First-principles data

| compound | symmetry | case | theory | conduction band minimum below the vacuum level [eV] |
|---|---|---|---|---|
| Ge2N2O (110) | Imm2 | 5.9 Å film | hybrid DFT (HSE06) | 4.7 |